Computed values

We ran PBEsol on Ba₂TaO₄ [#139] and found that its bulk modulus K is 129 GPa. When Ni₁₀Au₂In₃Co [#47] is calculated with PBEsol, the bulk modulus K is 180 GPa. When Au₂CuSn [#160] is calculated with PET-MAD-S 1.6 (machine-learned potential), the bulk modulus K is 88 GPa. We ran PBEsol on RuPtZnAl [#216] and found that its bulk modulus K is 216 GPa. We ran MACE-MPA-0 (machine-learned potential) on MoNi₂Si₃ [#160] and found that its bulk modulus K is 173 GPa. We ran r2SCAN on BeCd3Te4 [P-43m] and found that its bulk modulus K is 45 GPa. We ran PBEsol on V₃AlN [#63] and found that its bulk modulus K is 190 GPa. When KZrSe2F [P21/m] is calculated with SevenNet-l3i5+D3(BJ) (machine-learned potential), the bulk modulus K is 23 GPa. We ran PBEsol on ThZr₂O₆ [#12] and found that its bulk modulus K is 141 GPa. When ScPdIn₂ [#12] is calculated with PBEsol (remark: doubtful: it relaxed to a cell whose proportions differ from the given one's by over 8%), the bulk modulus K is 85 GPa. We ran PET-OMat-S+D3(BJ) (machine-learned potential) on Li2BrI [Cm] and found that its bulk modulus K is 20 GPa. When La2PtSn2 [C2/m] is calculated with PET-OMAD-S (machine-learned potential), the bulk modulus K is 73 GPa. When Cd₃Zn₃Te₂S₂Se₂ [#8] is calculated with Stillinger-Weber (force field), the bulk modulus K is 64 GPa. We ran PET-OMAD-S+D3(BJ) (machine-learned potential) on Te₂AsPS [#12] and found that its bulk modulus K is 54 GPa. We ran MACE-MPA-0+D3(BJ) (machine-learned potential) on La₂ZnPtO₆ [#14] and found that its bulk modulus K is 150 GPa. When HfAsP [P4/nmm] is calculated with PBEsol, the bulk modulus K is 133 GPa. When Ti₂MnIn [#123] is calculated with MACE-MPA-0 (machine-learned potential) (remark: doubtful: it relaxed to a cell whose proportions differ from the given one's by over 8%), the bulk modulus K is 102 GPa. When SrAlGaS₄ [#23] is calculated with LDA, the bulk modulus K is 45 GPa. We ran PBEsol on YMn₃Al₂Ga₂O₁₂ [#12] (remark: not the ground state) and found that its bulk modulus K is 218 GPa. We ran SevenNet-l3i5 (machine-learned potential) on Fe4Ge [I4/m] (remark: doubtful: it relaxed to a cell whose proportions differ from the given one's by over 8%) and found that its bulk modulus K is 133 GPa. We ran PBEsol on La₂Nb₂O₅S₂ [#139] and found that its bulk modulus K is 139 GPa. We ran MACE-MPA-0+D3(BJ) (machine-learned potential) on Sb2STe2 [Pm] and found that its bulk modulus K is 30 GPa. When MgTiAu4 [Cmmm] is calculated with PBEsol, the bulk modulus K is 149 GPa. We ran PBEsol on GdPd₂Ge₂ [#69] and found that its bulk modulus K is 123 GPa.